DFT results

formula & symmetry & case & theory & theoretical direct gap E$_g$,dir [eV] \\
\hline
(11-20)-oriented Li$_2$SrSe$_2$ surface & P-3m1 & 12.9 Å thick & LDA & 2.589 \\